Simulation summary

Formula & Space group & Case & Method & Remark & Result \\
\hline
monoclinic ScAgSSe & Cm, #8 & ε_biax = -3% in the (010) plane & optPBE-vdW & - & mean atomic volume 20.6 Å^3/atom \\
trigonal ZrHf₂SSe₅ & P3m1, #156 & - & HSE06 & doubtful: it includes the strain energy of another functional's geometry & heat of formation -1.57 eV/atom \\
tetragonal Cu₂HgSiSe₄ & I-42m, #121 & ε_biax = -3% in the (001) plane & OFR2 & - & mean atomic volume 21.7 Å^3/atom \\
trigonal PbHg₇SSe₇ & P3m1, #156 & - & r2SCAN+SOC & - & mean atomic volume 29.9 Å^3/atom \\